DFT (PBE) predicts that the (100) surface of alpha-PbO2 in Pbcn (10.1 Å film) has a theoretical minimum direct band gap of 0.258 eV. PBE0@PBE predicts that a thin film exposing the (11-20) face of ordered Cs₀.₅K₀.₅Br (about 7 Å thick, with rubidium in place of the outermost cesium) has a theoretical minimum direct band gap of 5.758 eV.